(100)-oriented ZrCuSiAs surface (P4/nmm, tetragonal), thickness t = 5.5 Å by DFT-PBEsol → D(E) averaged from about 0.2 eV below to about 0.2 eV above EF 0.677 states/eV per atom
(010)-oriented AlBNP surface (Cm, monoclinic), thickness t = 4.6 Å by DFT-PBEsol → D(E) averaged from about 0.2 eV below to about 0.2 eV above EF 0.302 states/eV per atom
rammelsbergite (nickel diarsenide) (Pnnm, orthorhombic), (010) facet, thickness t = 11.5 Å by DFT (LDA) → D(E) averaged from about 0.2 eV below to about 0.2 eV above EF 0.484 states/eV per atom
(11-20)-oriented InAu2Bi surface (P-6m2, hexagonal), thickness t = 4.4 Å by DFT-PBEsol (remark: doubtful) → D(E) averaged from about 0.2 eV below to about 0.2 eV above EF 0.691 states/eV per atom